Computed values

BiSbSe2Te, 2D slab by DFT-PBEsol -> CBM depth below vacuum 4.8 eV
gallium aluminum phosphide (GaAlP2) (space group P-4m2), (100) surface, 13.6 Å slab by DFT-PBE -> CBM depth below vacuum 4.5 eV
indium gallium phosphide (InGa2P3) (space group Imm2), (010) surface, 17.7 Å slab by DFT-PBEsol -> CBM depth below vacuum 4.5 eV
cadmium zinc sulfide (CdZnS2) (space group P3m1), (11-20) surface, 9.8 Å slab by PBE+D3 -> CBM depth below vacuum 4.1 eV
Al2AsSb(100) slab (space group P-4m2), 10.6 Å slab by DFT-PBE -> CBM depth below vacuum 4.4 eV
2H-GaS, 2D slab, 1 layer thick by r²SCAN+rVV10 -> CBM depth below vacuum 3.7 eV
monoclinic Ag2CO3(001) slab, 9.8 Å slab by DFT-r2SCAN -> CBM depth below vacuum 5.0 eV
indium gallium antimonide (InGaSb2) (space group Pmn2_1), (100) surface, 8.9 Å slab by DFT-PBE -> CBM depth below vacuum 3.8 eV
Si4H, sheet by DFT-PBE -> CBM depth below vacuum 3.8 eV
SnMg2SiN4(100) slab (space group I-4), 9.4 Å slab by DFT (LDA) -> CBM depth below vacuum 5.1 eV
gallium niobium oxide (GaNbO4) (space group Cmmm), (010) surface, 10.0 Å slab by DFT-PBE -> CBM depth below vacuum 5.5 eV
Ge3C, film with its surfaces parallel to the (11-20) planes, ca. 7 Å thick, outermost germanium exchanged for silicon by DFT-PBE -> CBM depth below vacuum 4.5 eV
indium gallium phosphide (In2GaP3) (space group I-4m2), (100) surface, 8.2 Å slab by PBE+D3(BJ) -> CBM depth below vacuum 4.0 eV
MgHgSe2 (space group P3m1), (11-20) surface, 4.3 Å film by PBE+D3 -> CBM depth below vacuum 3.7 eV
α-quartz SiO2(0001) slab (space group P3_121), 12.7 Å slab by HSE06+D3(BJ) -> CBM depth below vacuum 4.0 eV [measured: SiO2 (phase not stated): electron affinity = 0.9 eV]
SnBiSbSe4 (space group R3m), sheet, 2 layers by vdW-DF-cx (remark: doubtful) -> CBM depth below vacuum 5.1 eV
SnSi2Ge3(100) slab (space group I-4m2), d_slab = 4.0 Å, hydrogen termination by DFT-PBE -> CBM depth below vacuum 3.1 eV
MgCdTe2 (space group P3m1), (11-20) surface, 6.9 Å film by DFT-PBEsol -> CBM depth below vacuum 3.4 eV
Janus SnSSe (space group P3m1), sheet, 1 layer by PBE+rVV10L (remark: doubtful) -> CBM depth below vacuum 5.4 eV
Sr2GaSbO6 (space group I4/m), (100) surface, 5.5 Å film by DFT-PBEsol -> CBM depth below vacuum 3.4 eV
Sc2Ge2Se5 (space group P-3m1), sheet, 2 layers by rev-vdW-DF2 -> CBM depth below vacuum 5.1 eV
orthorhombic MgSiN2(010) slab (space group Pna2_1), 16.2 Å slab by DFT (LDA) -> CBM depth below vacuum 2.8 eV
scandium gallium aluminum nitride (ScGaAlN3) (space group P3m1), (11-20) surface, 8.1 Å slab by DFT-PBE -> CBM depth below vacuum 2.7 eV
Sn4S5Se3, sheet by DFT-HSE06 (remark: doubtful) -> CBM depth below vacuum 5.1 eV
BiSbTe3 (space group R3m), sheet, 1 layer by r²SCAN+rVV10 (remark: doubtful) -> CBM depth below vacuum 4.2 eV
molybdenum telluride (MoTe2), substitutional selenium impurity at the tellurium site in a sheet, substituted fraction x = 1/24 by DFT-PBE -> CBM depth below vacuum 3.7 eV
BiSbI6, sheet by DFT-PBEsol -> CBM depth below vacuum 3.9 eV
monoclinic HfO2(001) slab (space group P2_1/c), 5.2 Å slab by DFT-PBE -> CBM depth below vacuum 2.9 eV [measured: HfO2 (phase not stated): electron affinity = 2.7 eV]
yttrium indium nitride (Y4InN5) (space group Immm), (010) surface, 9.7 Å slab by DFT-PBEsol -> CBM depth below vacuum 2.8 eV
indium gallium phosphide (InGaP2) (space group P3m1), (11-20) surface, 8.1 Å slab by HSE06@PBE -> CBM depth below vacuum 3.5 eV
CdMgSSe(11-20) slab (space group P3m1), 4.2 Å slab by DFT-PBEsol -> CBM depth below vacuum 3.6 eV
Al5P2As3(010) slab (space group Cm), 4.0 Å slab by HSE03 -> CBM depth below vacuum 3.6 eV